Calculated properties

polar orthorhombic (Pca21) Hf0.5Zr0.5O2 with Mg on 3.12% of the cation sites and compensating vacancies on 1.56% of the O sites, (001) film at +3% biaxial strain, one quasi-random Zr16Hf15MgO63 cell, lowest unconstrained path found for polarization reversal in 32 formula units by HSE06 on r2SCAN+rVV10 geometries (remark: not checked against measurements; the path passes a structure below both polar states; its saddle is one of uniform reversal) → polarisation switching barrier 3.8 meV per formula unit
wz-ZnO with a cation-site Ca concentration of 41.7%, stress-free, one Zn28Ca20O48 SQS, homogeneous ferroelectric reversal along the path through the layered-hexagonal nonpolar reference by GGA-PBEsol (remark: not checked against measurements) → polarisation switching barrier 32.8 meV per formula unit, energy of the switched state relative to the initial state, with the dopant sites unchanged -6.3 meV per formula unit, c-axis spontaneous polarization, half the polarization change on switching 59.9 μC/cm2
polar orthorhombic (Pca21) Hf0.5Zr0.5O2 with Al on 6.25% of the cation sites, Gd on 6.25% of the cation sites and compensating vacancies on 3.12% of the O sites, stress-free, one quasi-random Hf14Zr14Al2Gd2O62 cell, uniform polarization reversal with oxygen crossing the cation planes, through Pbcm by HSE06 on r2SCAN+rVV10 geometries (remark: not checked against measurements) → polarisation switching barrier 179.1 meV per formula unit
ZrO2 (polar orthorhombic Pca2₁) doped with Sr on 6.25% of the cation sublattice and charge-balanced by vacancies on 3.12% of O sites, (001) film, equibiaxial strain -2%, one SQS realization (Zr30Sr2O62), lowest unconstrained path found for polarization switching in 32 f.u. by DFT-LDA (remark: not checked against measurements; the path passes a structure below both polar states) → polarisation switching barrier 11.9 meV per formula unit
polar orthorhombic (Pca21) ZrO2 with Ho on 6.25% of the cation sites and compensating vacancies on 1.56% of the O sites, stress-free, one quasi-random Zr30Ho2O63 cell, uniform polarization reversal with the polar and spacer layers swapping roles by r2SCAN meta-GGA (remark: not checked against measurements) → polarisation switching barrier 32.5 meV per formula unit, energy of the switched state relative to the initial state, with the dopant sites unchanged 15.2 meV per formula unit, c-axis spontaneous polarization, half the polarization change on switching 45.7 μC/cm2
wurtzite AlN with As on 4.17% of the anion sites, stress-free, Al48N46As2 cell, lowest unconstrained path found for polarization reversal in 48 formula units by DFT-LDA (remark: not checked against measurements) → polarisation switching barrier 94.9 meV per formula unit
wurtzite AlN with Ga on 12.5% of the cation sites and Y on 12.5% of the cation sites, stress-free, one quasi-random Al36Ga6Y6N48 cell, uniform polarization reversal through the layered hexagonal structure by DFT-LDA (remark: not checked against measurements) → polarisation switching barrier 204.7 meV per formula unit, energy of the switched state relative to the initial state, with the dopant sites unchanged -1.8 meV per formula unit
polar orthorhombic (space group No. 29) HfO2 with Mg on 3.12% of cation sites, compensating V_O on 1.56% and uncompensated V_O on 1.56% of O sites, no applied stress, one quasirandom Hf31MgO62 supercell, single-domain homogeneous reversal, Pbcm-mediated, O crossing from one side of the cation planes to the other by HSE06 on r2SCAN+rVV10 geometries (remark: not checked against measurements) → polarisation switching barrier 187.3 meV per formula unit
wurtzite AlN:Zr with 6.25% cation-site substitution and 2.08% of cation sites vacant for charge compensation, 0% biaxially strained (0001) film, disorder represented by a single Al44Zr3N48 SQS, concerted polarization flip through the flat-layered hexagonal structure by HSE06 on r2SCAN+rVV10 geometries (remark: not checked against measurements) → polarisation switching barrier 324.9 meV per formula unit
ZrO2 (polar orthorhombic Pca2₁) doped with Zn on 3.12% of the cation sublattice and charge-balanced by vacancies on 1.56% of O sites, (001)-oriented film at +2% epitaxial strain, biaxial, one Zr31ZnO63 special quasirandom structure, uniform switching through the Pbcm phase, oxygen ions passing through the cation planes by DFT-LDA (remark: not checked against measurements) → polarisation switching barrier 123.7 meV per formula unit, energy of the switched state relative to the initial state, with the dopant sites unchanged 0.0 meV per formula unit, c-axis spontaneous polarization, half the polarization change on switching 67.4 μC/cm2
wurtzite AlN with Ca on 16.7% of the cation sites and Si on 16.7% of the cation sites, (0001) film at 0% biaxial strain, one quasi-random Al32Ca8Si8N48 cell, uniform polarization reversal through the layered hexagonal structure by r2SCAN+rVV10 (remark: not checked against measurements) → polarisation switching barrier 484.5 meV per formula unit, energy of the switched state relative to the initial state, with the dopant sites unchanged -8.5 meV per formula unit, c-axis spontaneous polarization, half the polarization change on switching 127.5 μC/cm2
Pca2₁ HfO2 with Y on 12.5% and Mo on 6.25% of the cation sites, zero external stress, one special quasi-random Hf26Y4Mo2O64 cell, domain-wall-free switching with interchange of the spacer and polar layers by HSE06 on r2SCAN+rVV10 geometries (remark: not checked against measurements; may be too low, as this method's own top may lie elsewhere; another path to the same state is lower) → polarisation switching barrier 27.2 meV per formula unit
wurtzite Zn0.67Mg0.33O:Si with 4.17% cation-site substitution and 4.17% of cation sites vacant for charge compensation, stress-free, single Zn28Mg16Si2O48 special quasirandom structure, lowest-barrier path found without constraints for polarization reversal in 48 formula units by r2SCAN meta-GGA (remark: not checked against measurements) → polarisation switching barrier 19.4 meV per formula unit
polar orthorhombic (Pca21) Hf0.25Zr0.75O2 with Ge on 3.12% of the cation sites, stress-free, one quasi-random Zr24Hf7GeO64 cell, uniform polarization reversal with the polar and spacer layers swapping roles by r2SCAN+rVV10 (remark: not checked against measurements; another path to the same state is lower) → polarisation switching barrier 81.1 meV per formula unit
Hf0.5Zr0.5O2 (polar orthorhombic Pca2₁) doped with Ba on 3.12% of the cation sublattice and charge-balanced by vacancies on 1.56% of O sites, (001) film, equibiaxial strain +2%, one SQS realization (Zr16Hf15BaO63), lowest unconstrained path found for polarization switching in 32 f.u. by GGA-PBEsol (remark: not checked against measurements; the path passes a structure below both polar states; its saddle is one of uniform reversal) → polarisation switching barrier 17.8 meV per formula unit
wz-GaN with a cation-site In concentration of 16.7%, (0001) film, equibiaxial strain +1%, one SQS realization (Ga40In8N48), lowest unconstrained path found for polarization switching in 48 f.u. by HSE06 on r2SCAN+rVV10 geometries (remark: not checked against measurements) → polarisation switching barrier 105.9 meV per formula unit
Pca2₁ HfO2 with La on 6.25% and Ta on 6.25% of the cation sites, (001) film, equibiaxial strain -2%, one SQS realization (Hf28La2Ta2O64), lowest unconstrained path found for polarization switching in 32 f.u. by HSE06 on r2SCAN+rVV10 geometries (remark: not checked against measurements) → polarisation switching barrier 36.3 meV per formula unit
wz-GaN with a cation-site In concentration of 8.33%, (0001) film, equibiaxial strain -1%, one SQS realization (Ga44In4N48), lowest unconstrained path found for polarization switching in 48 f.u. by HSE06 on r2SCAN+rVV10 geometries (remark: not checked against measurements) → polarisation switching barrier 114.9 meV per formula unit
Hf0.5Zr0.5O2 (polar orthorhombic Pca2₁) doped with Be on 3.12% of the cation sublattice and charge-balanced by vacancies on 1.56% of O sites, (111)-oriented film at -2% epitaxial strain, biaxial, one Zr16Hf15BeO63 special quasirandom structure, uniform switching through the Pbcm phase, oxygen ions passing through the cation planes by GGA-PBEsol (remark: not checked against measurements) → polarisation switching barrier 126.2 meV per formula unit, energy of the switched state relative to the initial state, with the dopant sites unchanged 5.2 meV per formula unit, c-axis spontaneous polarization, half the polarization change on switching 63.1 μC/cm2
polar orthorhombic (Pca21) HfO2 with Al on 3.12% of the cation sites and H on 1.56% of the anion sites, stress-free, one quasi-random Hf31AlO63H cell, uniform polarization reversal with oxygen crossing the cation planes, through Pbcm by HSE06 on r2SCAN+rVV10 geometries (remark: not checked against measurements) → polarisation switching barrier 193.6 meV per formula unit
Hf0.5Zr0.5O2 (polar orthorhombic Pca2₁) doped with Ba on 6.25% of the cation sublattice and charge-balanced by vacancies on 3.12% of O sites, (001) film, equibiaxial strain -2%, one SQS realization (Hf15Zr15Ba2O62), lowest unconstrained path found for polarization switching in 32 f.u. by HSE06 on r2SCAN+rVV10 geometries (remark: not checked against measurements; the path passes a structure below both polar states) → polarisation switching barrier 13.9 meV per formula unit
wurtzite AlN with In on 4.17% of the cation sites and Gd on 4.17% of the cation sites, stress-free, one quasi-random Al44In2Gd2N48 cell, uniform polarization reversal through the layered hexagonal structure by GGA-PBEsol (remark: not checked against measurements) → polarisation switching barrier 211.9 meV per formula unit, energy of the switched state relative to the initial state, with the dopant sites unchanged 2.0 meV per formula unit, c-axis spontaneous polarization, half the polarization change on switching 129.0 μC/cm2
wurtzite GaN alloyed with Li and Zr at 8.33% and 16.7% of the cation sites, respectively, stress-free, single Ga36Zr8Li4N48 special quasirandom structure, lowest-barrier path found without constraints for polarization reversal in 48 formula units by r2SCAN meta-GGA (remark: not checked against measurements) → polarisation switching barrier 77.1 meV per formula unit
polar orthorhombic (Pca21) ZrO2 with Sn on 6.25% of the cation sites, (001) film at 0% biaxial strain, one quasi-random Zr30Sn2O64 cell, uniform polarization reversal through the tetragonal structure by HSE06 on r2SCAN+rVV10 geometries (remark: not checked against measurements) → polarisation switching barrier 40.9 meV per formula unit